Formula	Method	Remark	Result
one Ag atom on a free-standing 1H-MoS2 monolayer with an S tetravacancy, two adjacent sites vacant in both the top and bottom faces	rev-vdW-DF2 on r²SCAN+rVV10 geometries	the same calculation in r2SCAN+rVV10 missed its lab check	transition-state energy for penetration relative to the free atom 0.53 eV; energy at the top of the pass-through path measured from the adatom state on the pristine monolayer 1.24 eV
single Al atom on freestanding pristine monolayer 1T-HfSe2	rev-vdW-DF2 on r²SCAN+rVV10 geometries	the same calculation in r2SCAN+rVV10 missed its lab check; may not be converged	transition-state energy for penetration relative to the free atom 0.15 eV
one Ta atom on a free-standing 1H-MoS2 monolayer with an S tetravacancy, two adjacent sites vacant in both the top and bottom faces	r²SCAN+rVV10	this method missed its lab check	transition-state energy for penetration relative to the free atom -5.68 eV; relative energy of the pass-through transition state (zero: Ta atom in its bulk) 2.63 eV; energy at the top of the pass-through path measured from the adatom state on the pristine monolayer -2.56 eV
Ni adatom on freestanding h-BN monolayer with one B vacancy and 3 O substituents on its rim	RPBE on r²SCAN+rVV10 geometries	the same calculation in r2SCAN+rVV10 missed its lab check; an electronic state is unsure	transition-state energy for penetration relative to the free atom 1.03 eV; energy at the top of the pass-through path measured from the adatom state on the pristine monolayer 1.46 eV